Calculated properties

When tetragonal copper chromite (I4_1/amd) is calculated with HSE06, harmonic, the mean frequency of O's phonons by HSE06 is 494 cm⁻¹.
When wurtzite cadmium oxide is calculated with HSE06, harmonic, the mean frequency of O's phonons by HSE06 is 391 cm⁻¹.